First-principles data

formula	symmetry	case	theory	remark	result
KSrSb	P4/nmm	cell parameters taken from KCaSb	r²SCAN0	-	calculated smallest direct gap 2.991 eV; median photon energy hν for optical transitions 5.183 eV
MgZrN2	Pnma	-	GGA-PBEsol	without LO-TO splitting	highest-frequency Γ mode without LO–TO splitting 723 cm⁻¹
Mg2Sc2Cu3	R-3m	-	GGA-PBEsol	-	calculated band gap 0.00 eV
Pd3Zn	P-6m2	on the lattice of Cu3Zn	HSE06 hybrid DFT	-	N(E) within ~0.2 eV of E_F 0.478 states/eV per atom; average band velocity magnitude at E_F 6.488 10⁵ m/s
BaCa2O3	Immm	-	rigid-ion Morse (force field)	-	shear modulus (VRH average) 45.13 GPa; Hill Young's modulus E_H 115.1 GPa; Hill-averaged Poisson ratio 0.276; polycrystalline P-wave velocity 5.611 km/s; transverse sound velocity v_t of the polycrystalline aggregate 3.123 km/s; θ_D^el 412.0 K
LiTe2S	Cm	-	PET-MAD-S 1.6 (machine-learned potential)	-	average volume per atom 26.7 Å³ per atom
MgZnSSe	R3m	-2.4% biaxial strain in the (10-10) plane	DSH	-	calculated smallest direct gap 3.701 eV
GeRu2O6	P-31m	-	r2SCAN meta-GGA	-	N(E) within ~0.2 eV of E_F 0.421 states/eV per atom; spin polarization ratio near the Fermi energy 72.60 %; max. atomic spin moment m_s 0.775 μB